DFT results

YAlO3 (R-3c) by PW91 (remark: doubtful: it includes the strain energy of another functional's geometry) => relative energy vs. the Pm$\bar{3}$m polymorph -103.8 meV/atom
cubic lead hafnate, optimization started from an orthorhombic Pmmm cell by r2SCAN (remark: doubtful: it includes the strain energy of another functional's geometry) => relative energy vs. the Pm$\bar{3}$m polymorph -0.01 meV/atom